2-atom tantalum nucleus on the clean distorted cubic TaN(100) surface, most stable structure located, not reacted with the substrate
functional: RPBE
remark: the same calculation in r2SCAN+rVV10 missed its lab check; rests on an intact structure that is metastable against reacting with the surface; a soft, vacancy-free slab, unlike the real crystal
binding energy per atom against isolated adatoms (positive if bound): 0.91 eV
energy to detach one atom as an isolated adatom: 1.82 eV
energy per atom relative to the bulk metal: 2.24 eV
binding energy per atom against free atoms (positive if bound): 5.23 eV

a 2-atom In cluster on a free monolayer of MoS2, with one top S in 16 missing, lowest form found, unreacted with the surface
functional: PBEsol
remark: the same calculation in r2SCAN+rVV10 missed its lab check; each separated part has a vacancy of its own; the flat form isn't level
binding energy per atom against isolated adatoms (positive if bound): -0.12 eV
energy to detach one atom as an isolated adatom: -0.24 eV

Sb cluster of 5 atoms on the Si(111) surface, each top Si site bearing a single CH₃, most stable structure located, not reacted with the substrate
functional: r2SCAN+rVV10
remark: this method missed its lab check
binding energy per atom against isolated adatoms (positive if bound): 2.07 eV
energy to detach one atom as an isolated adatom: 1.47 eV
binding energy per atom against free atoms (positive if bound): 2.22 eV
energy to split into adsorbed clusters of 3 and 2 atoms: 2.43 eV

Ru2 adsorbed on NH₂-terminated α-cristobalite SiO₂(101) with 4.9 groups per nm², most stable structure located, not reacted with the substrate
functional: PBEsol
remark: the same calculation in r2SCAN+rVV10 missed its lab check; may include a change of the surface itself; an atom lies within the surface; the surface is metastable, as it has a lower form
binding energy per atom against isolated adatoms (positive if bound): 0.38 eV
energy to detach one atom as an isolated adatom: 0.76 eV